Simulation summary

Crystal & Symmetry & Case & Method & Remark & Result \\
\hline
α-cristobalite SiO2(101) surface with 4.9 single silanol groups per nm² & - & band of the O-H stretch of hydrogen-bonded OH bonded to Hf and Si (one mode per cell) at the reacting site before the step O-HfBr3* + H2O → O-HfBr2(OH)* + HBr (earlier: HfBr4 binds at O-H and loses Br as HBr), in-plane cell area of 1.6 nm² & PBEsol & such values missed their lab check in r2SCAN+rVV10 & harmonic wavenumber 3237 cm-1 \\
amorphous oxide with a metal composition of In:Ga:Zn = 1:3:6 & - & O atom (bonded to 1 In and 3 Zn; 2.61 Å from the defect) at interstitial H (charge +1; as a hydroxyl; nearest metals Zn at 2.4 Å, Zn at 2.4 Å, Zn at 2.5 Å, In at 2.8 Å and Ga at 2.8 Å) & LAK on r²SCAN geometries & such values missed their lab check; a learned potential made the glass; includes a lasting rearrangement of the glass & quadrupole coupling C_Q of ¹⁷O 2.52 MHz \\
bimolecular gas-phase O-transfer step from Co(CO)2(NO) + N2O to CoO(CO)2(NO) + N2 & - & - & ωB97M-V on a saddle from the learned potential OrbMol-v2 & not checked against measurements; DFT didn't confirm this saddle; spin-contaminated; a far lower saddle may exist & transition-state electronic energy relative to the separated reactants (singlet path, step 1 of 2) 177.9 kJ/mol \\
amorphous InZnO_x (In/Zn = 1/3) & - & O atom (bonded to 4 Zn; 2.52 Å from the defect) at interstitial H (charge -1; as H on metal; nearest metals Zn at 1.5 Å, Zn at 1.8 Å, Zn at 2.1 Å, Zn at 2.7 Å and Zn at 3.1 Å) & r²SCAN & such values missed their lab check; a learned potential made the glass; usually not the lowest form at this charge & quadrupole coupling C_Q of ¹⁷O 2.19 MHz; field-gradient asymmetry η 0.88 \\
monoclinic zirconia & P21/c & S incorporated on the O sublattice (S_{O}), charge +3, spin 1/2, on the O site with 3 Zr at a mean 2.09 Å, about C1 symmetry, nucleus: Zr with 7 O at 2.02 to 2.38 Å, 3.46 Å from the atom with the most spin & HSE06 & this charge is never the stable one; the isotropic part is numerically unsure by about 3 MHz; the isotropic part lacks core polarization & isotropic ⁹¹Zr hyperfine coupling a -5.85 MHz \\
As on Ga's site near the interface of pseudomorphic In0.5Ga0.5As on InP(001) & - & 5.2 Å into the In0.5Ga0.5As from interface 1, at a site bonded to 4 As & HSE06 & one site in one model; this method missed its lab check & effective correlation energy U (charge +1) 0.29 eV \\
amorphous InZnO_x (In/Zn = 1/5) & - & mean spectrum of 8 random O atoms, non-defective cell, melt-quench realization 3, spectrum broadened by 1 eV, photon energies calibrated using the experimental ZnO peak & r²SCAN with a full core hole & such values missed their lab check; a learned potential made the glass & onset of the O K-edge absorption (where the cross-section reaches 0.25 Mb) 531.89 eV; centroid of the O K-edge absorption (over 528 to 548 eV) 538.61 eV; peak energy of the O K-edge absorption (1st of 2 peaks) 533.9 eV; peak energy of the O K-edge absorption (2nd of 2 peaks) 537.3 eV \\
bare tetragonal SrTiO3(001), TiO2-ended & - & ordered monolayer of the thiol C18H38S (R-SH → RS* + H*, R = octadecyl, H* on a surface anion), areal density 3.3 nm⁻², 1-molecule supercell & r²SCAN+rVV10 on rev-vdW-DF2 geometries & not checked against measurements & reaction energy per molecule (from the uncoated surface and the gas, negative if favourable) -2.69 eV \\
monoclinic HfO2 & P21/c & La on Hf's site next to a vacancy of O, charge -1, on the O site with 3 Hf at 2.04 to 2.14 Å & r²SCAN & the vacancy's electrons may be shared out unevenly & Bader charge of O (one atom 2.3 Å from the defect's centre) -1.29 e; Bader charge of O (one atom 2.5 Å from the defect's centre) -1.29 e; Bader charge of O (one atom 2.6 Å from the defect's centre) -1.34 e; Bader charge of Hf (one atom 2.6 Å from the defect's centre) 2.19 e; Bader charge of O (mean over 2 atoms 2.7 Å from the defect's centre) -1.33 e; Bader charge of Hf (one atom 2.8 Å from the defect's centre) 2.05 e \\
the reaction Ni(EtCp)2(g) + 2 SiH4(g) → NiSi2(s) + 2 cyclo[C(CHCH3)CHCHCHCH](g) + 5 H2(g) & - & - & ωB97M(2) with measured sublimation enthalpies and rev-vdW-DF2's formation energy of the solid & the same calculation in ωB97M-V missed its lab check & reaction enthalpy at 298 K 1.07 eV \\
Ge-O bond breaking by acid hydrolysis (H3O⁺, aqueous) in the Ge(OH)-OGeOH cluster model of GeO & - & 3 additional explicit H₂O, etchant at 1 mol L⁻¹, associative reaction path & ωB97M-V/SMD//B3LYP-D4 & this method missed its lab check & gas-phase electronic part of the Gibbs energy barrier at 25 °C -102.1 kJ/mol; continuum solvation part of the Gibbs energy barrier at 25 °C 59.3 kJ/mol; zero-point part of the Gibbs energy barrier at 25 °C 10.9 kJ/mol; thermal enthalpy part of the Gibbs energy barrier at 25 °C -5.2 kJ/mol; entropic (-TΔS) part of the Gibbs energy barrier at 25 °C 66.5 kJ/mol \\
amorphous oxide with a metal composition of In:Ga:Zn = 4:1:1 & - & O atom (bonded to 2 In and 1 Ga; 3.20 Å from the defect) at interstitial H (charge -1; as a hydroxyl; nearest metals Ga at 2.4 Å, In at 2.7 Å, In at 2.7 Å, In at 2.9 Å and In at 3.1 Å) & HSE06 on r²SCAN geometries & such values missed their lab check; a learned potential made the glass; metals trap two of the electrons, and in HSE06 such forms are almost never as stable as charge +1; includes a lasting rearrangement of the glass & quadrupole coupling C_Q of ¹⁷O 5.60 MHz \\